tetragonal tungsten silicide (I4/mmm) was studied in r²SCAN with spin–orbit coupling + Boltzmann transport (remark: the same calculation in r2SCAN missed its lab check), where its phonon-limited electron mean free path at 295 K along the a axis, calculated as ρλ divided by the phonon-limited resistivity equals 44.5 nm, its electron mean free path λ along c at 295 K, from the ρλ product and the phonon-limited resistivity equals 52.3 nm, its current-weighted electron MFP along a at 295 K equals 47.4 nm and its current-weighted electron mean free path along the c axis at 295 K equals 52.5 nm. MgIn3 (Pm-3m) was studied in r²SCAN with spin–orbit coupling + Boltzmann transport (remark: the same calculation in r2SCAN missed its lab check), where its λ<sub>mfp</sub> at 295 K, from ρλ/ρ<sub>e</sub>-ph equals 11.8 nm and its current-weighted electron MFP at 295 K equals 12.3 nm.